rutile TiO2 (P42/mnm), Ni on Ti's site, charge -2, spin 1, about D2h symmetry, nucleus: Ti with 6 O at 1.87 to 2.00 Å, 3.54 Å from the atom with the most spin, mean of 4 alike / r2SCAN on HSE06 geometries (remark: hardly checked against measurements for such a metal; in a test radical the isotropic part was over 25% off the all-electron value) / A_iso(⁴⁷Ti): 0.23 MHz / dipolar hyperfine constant T for ⁴⁷Ti (A∥ = a_iso + 2T): 0.19 MHz